DFT results

Calculations on tetragonal Mn$_2$FeSi [I4/mmm] with r2SCAN yield an electric field gradient (EFG) V$_{zz}$ at iron nuclei of 1.57 ×10²¹ V/m², a (V$_{xx}$ − V$_{yy}$)/V$_{zz}$ at the Fe site of 0.00, an electric field gradient (EFG) V$_{zz}$ at silicon nuclei of 0.69 ×10²¹ V/m² and a (V$_{xx}$ − V$_{yy}$)/V$_{zz}$ at the Si site of 0.00.
Calculations on monoclinic Ti$_6$Mo$_2$Zn [C2/m] with r2SCAN yield an electric field gradient (EFG) V$_{zz}$ at molybdenum nuclei of 4.43 ×10²¹ V/m², a (V$_{xx}$ − V$_{yy}$)/V$_{zz}$ at the Mo site of 0.95, a Mo quadrupolar coupling constant C$_Q$ (absolute value) of 2.35 MHz, a position of the highest-frequency peak in the molybdenum NQR spectrum of 0.628 MHz, an electric field gradient (EFG) V$_{zz}$ at zinc nuclei of 1.15 ×10²¹ V/m² and a (V$_{xx}$ − V$_{yy}$)/V$_{zz}$ at the Zn site of 0.81.